First-principles data

Ti3Pt3Ge2Sn (space group I-4m2, no. 119); GGA-PBEsol; compression modulus: 161 GPa
NbVO5 (space group Pmn2_1, no. 31), (001) biaxial strain, ε∥ = +2.4%, ε⊥ = 0; HSE; computed direct gap Eg,dir: 3.579 eV